First-principles data

At the ωB97X-D3(BJ) level, gaseous GeH2MeCl⁻ (doublet, anion of: chloro(methyl)germane) (remark: the ion is at best metastable) shows a largest C-Ge-H angle of 106 degrees, a smallest Cl-Ge-H angle of 94 degrees, a largest Cl-Ge-H angle of 156 degrees and a H-Ge-H angle of 101 degrees.